According to DFT (PBEsol), zinc-blende Si0.5Ge0.5 (F-43m, No. 216) has a volume per atom of 21.8 Å3/atom.

At the PET-MAD-S 1.6 (machine-learned potential) level, rhombohedral ordered Si0.5Ge0.25Sn0.25 (R3m, No. 160) shows a volume per atom of 24.2 Å3/atom.